{"formula": "VMoCu10", "sg": "#12", "xc": "PBEsol", "net magnetic moment [μB/atom]": 0.1}
{"formula": "K2IrCl2Br4", "sg": "#12", "case": "(001) surface, film thickness 5.8 Å", "xc": "PBEsol", "net magnetic moment [μB/atom]": 0.1}
{"formula": "FeCu8", "sg": "#139", "case": "(100) surface, film thickness 7.6 Å", "xc": "r²SCAN", "remark": "not the ground state", "net magnetic moment [μB/atom]": 0.4}
{"formula": "MnAu5In", "sg": "P4/mmm", "xc": "PBEsol", "net magnetic moment [μB/atom]": 0.6}